Within RPBE+D3, rocksalt RbF (biaxial ε∥ = -1%, (110) plane) (remark: doubtful) is found to have a hole mass (harmonic mean over directions) of 3.910 m_e.
Cd₂Zn₈S₈TeSe (Pm, #6) (-0.75% uniaxial strain parallel to [100]) was studied in HSE06@PBE, where its calculated band gap equals 1.59 eV.